Simulation summary

amorphous HfO2 bearing 6.7 OH groups per square nanometer, F atom (bonded to Ti, and to Hf of the surface) of intact adsorbed TiF4, coverage 0.84 per nm²
functional: PBEsol ΔSCF on r2SCAN+rVV10 geometries
remark: its lab check passed, but had no case like this; one small patch, and a learned potential made the glass; partly dissociated, with a bond stretched by over 18%; a bond of the surface opens
core-level F 1s binding energy (from the vacuum level of the adsorbate-free surface, calibrated to one measured line): 689.70 eV

amorphous InZnO_x (In/Zn = 1/1), In atom (bonded to 6 O; 3.88 Å from the defect) at an O vacancy with one H 4.1 Å away (charge -1; as H on metal; the missing O was bonded to 2 In and 2 Zn; the metals nearest to the vacant site are Zn at 1.6 Å, In at 1.8 Å, In at 2.5 Å, In at 3.1 Å and Zn at 3.3 Å)
functional: HSE06 on r2SCAN geometries
remark: such values missed their lab check, which had only other elements; a learned potential made the glass; metals trap two of the electrons, and in HSE06 such forms are almost never as stable as charge +1
quadrupole coupling C_Q of ¹¹⁵In: 166 MHz

α-cristobalite SiO2(101) at a hydroxyl coverage of 4.9 nm⁻² (one OH per silanol Si), reaction O-AlEt2* + N2O → O-AlEt(OEt)* + N2 (oxidant's insertion; following O-H* + AlEt3 → O-AlEt2* + C2H6; the grafted Al is bonded to one O and one OH of the surface), 1.63 nm² cell
functional: r2SCAN+rVV10
zero-point correction to the activation barrier (from the adsorbed state): -0.07 eV
zero-point correction to the transition-state energy (relative to the separated reactants): -0.05 eV
zero-point correction to the adsorption energy before reaction: 0.02 eV
zero-point correction to the reaction energy (from the separated reactants to the separated products): 0.02 eV

indium gallium zinc oxide (InGaZnO4) [P2/m], Co at the Ga position (CoGa), Ga and Zn ordered in rows, charge -1, spin 3/2, about Cs symmetry, nucleus: Co with 5 O at 2.00 to 2.26 Å, part of the defect and with the most spin
functional: DD-PBE0 on HSE06 geometries
remark: not checked against measurements
quadrupole coupling eQVzz/h of ⁵⁹Co: -58.9 MHz

amorphous GeS2, one Cl2 molecule
functional: transition-state theory on rev-vdW-DF2 on r2SCAN+rVV10 geometries
remark: not checked against measurements; a learned potential made the glass; may hold only below about 10^3 Pa; for the intact gas, which may also react with the glass; uncertain by an order of magnitude or more; a real film may be far more permeable; in some cells the gas reacts beyond the saddle, or the barrier is only a lower bound for its path, or one of the path's saddles is unconfirmed, so the barrier may be too low
log10 of the permeability in mol/(m s Pa) (dilute gas, 25 °C, median over 5 cells): -25.8

second transition state in the aqueous cleavage of the Si-Si bond of SiF3-Si(SiH3)(GeH3)2 (a cluster model of SiGe) by water, 3 further explicit waters, in pure water, associative path; at this point: Si-Si breaks and 2 H transfers
functional: B3LYP-D4/C-PCM
Si-Si distance (bond to the leaving group): 3.239 Å
magnitude of the imaginary frequency: 111 cm-1

CHCHCHCHC* → CHCCHCHC* + H* on Al/Cu-terminated η2-CuAl(001) (axes b < c < a)
functional: RPBE//rev-vdW-DF2
activation barrier from the adsorbed reactant: 1.60 eV

F-43m AlP host with silicon incorporated at 1.56% of the aluminum lattice positions (3.8×10²⁰ cm⁻³), periodic array of neutral dopants, at the undoped r2SCAN lattice, no spin-orbit coupling
functional: TASK on r2SCAN geometries
remark: the same calculation in HSE06 missed its lab check
Fermi level above the valence band edge: 2.672 eV
optical effective mass of the electrons: 0.387 m_e
unscreened plasma energy: 1.16 eV

tetragonal SrTiO3 [I4/mcm], Na on Sr's site next to Sc on Ti's site, charge -1, spin 1/2, about C1 symmetry, nucleus: Sc with 6 O at 2.03 to 2.09 Å, part of the defect, 4.32 Å from the atom with the most spin
functional: PBEsol on HSE06 geometries
remark: transition-metal guests' couplings missed their lab check; this charge is never the stable one; some of the distortion may be the host's own
isotropic ⁴⁵Sc hyperfine coupling a: 1.34 MHz
axial ⁴⁵Sc hyperfine coupling b (A∥ = a + 2b): 1.07 MHz

reaction 2 MoH2Cp2(g) + 15/16 (CH3)2NNH2(g) → Mo2N(s) + 67/16 CpH(g) + 15/16 CH4(g) + 7/8 NH3(g)
functional: r2SCAN+rVV10//rev-vdW-DF2
remark: this method missed its lab check, putting depositions too far uphill
electronic reaction energy: -1.66 eV
reaction free energy with each gas at 1 bar (200 °C): -4.11 eV
reaction free energy with each gas at 1 bar (300 °C): -4.62 eV
reaction free energy with each gas at 1 bar (400 °C): -5.11 eV

a free-standing (100) film of 6 cation layers cut from polar orthorhombic (Pca21) Hf0.5Zr0.5O2, polar axis c, Hf and Zr in alternate planes, 1×2 cell, bare, doped with 1 Zn for Hf and 1 O vacancy per 51 Å² cell, dopants in the middle layers
functional: PBEsol on r2SCAN+rVV10 geometries
remark: not checked against measurements; the doped film is only metastable; includes a rearrangement of a face; its sign can depend on which middle layer the dopants took
change on doping in the vacuum-level step (face with the higher vacuum level before doping minus face with the lower vacuum level before doping): 0.06 eV

molybdenum carbide (Mo2C) [Pbcn], Ag impurity, rich limits set by the pure elements or spontaneous vacancies, ignoring other compounds
functional: PBEsol on r2SCAN geometries
remark: not checked against measurements
equilibrium activation energy of diffusion as an interstitial, from its most stable site (Mo-rich): 4.75 eV
equilibrium activation energy of diffusion as an interstitial, from its most stable site (C-rich): 5.06 eV

thermal Ru ALD (substrate: Ru(10-15), pulse order: Ru(DMBD)(CO)3, O3, H2), doses: 10 Pa for 2 s then 100 Pa for 10 s then 100 Pa for 10 s, with 5 s purges, dmbd: 2,3-dimethylbutadiene
functional: a mean-field microkinetic model on optB88-vdW//rev-vdW-DF2 (worse than guessing on published processes)
remark: this model missed its lab check; every site acts as a step edge in the model; the precursor already loosens a ligand as it lands; the model has no sink for the precursor's carbon, so any that stays limits growth; the window has gaps
lowest temperature of the ALD window (scanned from 50 to 400 °C): 125 °C

O vacancy with 2 La in place of 2 Hf beside it near the interface of orthorhombic HfO2(100) on amorphous SiO2, 0.3 Å into the orthorhombic HfO2 from interface 1
functional: HSE06
remark: one site in one model
net spin moment (charge state 0): 0.00 μB

amorphous InZnO_x (In/Zn = 1/5), O atom (bonded to 1 In and 3 Zn; 3.93 Å from the defect) at interstitial H (charge +1; as a hydroxyl; nearest metals Zn at 2.2 Å, Zn at 2.3 Å, Zn at 2.4 Å, Zn at 2.5 Å and Zn at 2.6 Å)
functional: LAK on r2SCAN geometries
remark: such values missed their lab check; a learned potential made the glass
quadrupole coupling C_Q of ¹⁷O: 0.40 MHz

titanium silicide (TiSi2) [Fddd], Bi impurity, rich limits set by the pure elements or spontaneous vacancies, ignoring other compounds
functional: RPBE on r2SCAN geometries
remark: the same calculation in r2SCAN missed its lab check
equilibrium activation energy of diffusion by Si vacancies, from its most stable site (Ti-rich): 1.98 eV
equilibrium activation energy of diffusion by Si vacancies, from its most stable site (Si-rich): 2.75 eV

Ge-H oxidation of GeH(GeH3)2-H (Ge cluster model) by Cl2(aq), 3 further explicit waters, etchant at 1 mol/L, one-step oxidation
functional: ωB97M-V/SMD//B3LYP-D4
remark: this method missed its lab check
electronic energy of the product complex relative to the separated reactants: -351.6 kJ/mol

wurtzite AlN [P63mc], Li on Al's site next to a vacancy of N, charge 0, spin 1/2, about Cs symmetry, nucleus: N with 4 Al at 1.84 to 1.93 Å, 3.14 Å from the atom with the most spin, mean of 2 alike
functional: DD-PBE0 on HSE06 geometries
isotropic ¹⁴N hyperfine coupling a: 5.09 MHz
axial ¹⁴N hyperfine coupling b (A∥ = a + 2b): 1.39 MHz
quadrupole coupling eQVzz/h of ¹⁴N: 0.40 MHz
net spin on the atom (in its Voronoi cell): 0.027 electrons

single Pd dopant replacing a host atom 1.8 Å under the Rh(100) surface
functional: rev-vdW-DF2
remark: this method missed its lab check on pure metals
substitution energy (Pd taken from solid Pd, Rh returned to solid Rh): 0.36 eV
segregation energy (from the like site 3.7 Å deep, negative if this site is favored): 0.09 eV

zinc-blende GaAs, Si–S complex (SiGa–SAs), charge 0, C3v symmetry, local vibrational mode: the highest of 3, shared by the defect's S and Si, 2-fold degenerate
functional: r2SCAN
harmonic wavenumber: 330 cm-1
harmonic wavenumber (64-site cell, one k-point): 343 cm-1
harmonic wavenumber (³⁴S in place of ³²S at the defect's S): 326 cm-1
harmonic wavenumber (³⁰Si in place of ²⁸Si at the defect's Si): 329 cm-1

monoclinic Ga2O3, S–Be complex (SO–BeGa), charge -1, on the Ga site with 4 O at 1.84 to 1.87 Å and the O site with 3 Ga at 1.84 to 1.94 Å
functional: r2SCAN
Bader charge of O (one atom 3.8 Å from the defect's centre): -1.31 e
Bader charge of O (mean over 2 atoms 3.9 Å from the defect's centre): -1.31 e

the first transition state in the aqueous cleavage of the B-O bond of B(OH)2-OSi(OH)3 (a cluster model of borosilicate glass) by OH⁻, no further explicit waters, etchant at 1 mol/L, associative path; at this point: B-O forms and H transfer
functional: B3LYP-D4/C-PCM
B-O distance (bond to the leaving group): 1.404 Å
magnitude of the imaginary frequency: 254 cm-1
B-O distance (forming bond): 1.932 Å
angle between the forming bond and the bond to the leaving group: 99 degrees

Sn on Ga's site near the interface of amorphous SiO2 on amorphous InGaZnO4 (model 2), 2.5 Å into the amorphous InGaZnO4 from interface 1, at a site bonded to 4 O
functional: HISS
remark: one site in one model; shallow levels aren't counted; includes a wider rearrangement of the stack
stable charge across the gap of amorphous InGaZnO4: 1 e

cubic diamond (C), Cr at a substitutional site (CrC), charge 0, spin 1, about Td symmetry, nucleus: C with 4 C at 1.54 Å, 3.56 Å from the atom with the most spin, mean of 6 alike
functional: r2SCAN on HSE06 geometries
net spin on the atom (in its Voronoi cell): 0.000 electrons